First-principles data

r²SCAN ΔSCF run on monoclinic HfO₂ in P2₁/c, S_O–Liᵢ complex, charge +1, on the O site with 3 Hf at 2.04 to 2.14 Å, atom: S with 5 Hf at 2.37 to 3.27 Å, 7 O at 2.66 to 2.98 Å and 1 Li at 2.68 Å, part of the defect (remark: such values missed their lab check, which had only other elements) finished: core-level S 2p binding-energy shift (relative to S on O's site at charge 0) = 0.27 eV, initial-state part of the S 2p shift (relative to S on O's site at charge 0) = 0.26 eV, final-state (screening) part of the S 2p shift (relative to S on O's site at charge 0) = 0.01 eV